compound, symmetry, system, theory, "r_min(Ru–P), charge state q = +1 [Å]", "distance of the Ru atom from the lattice site, charge +1 [Å]", "r_min(Ru–P), charge state q = 0 [Å]", "distance of the Ru atom from the lattice site, charge 0 [Å]", "r_min(Ru–P), charge state q = -1 [Å]", "distance of the Ru atom from the lattice site, charge -1 [Å]"
cubic Al3InP4, "P-43m, No. 215", "Ru(In) defect, an ordered alloy", DD-RSH-CAM, 2.28, 0.02, 2.30, 0.09, 2.34, 0.00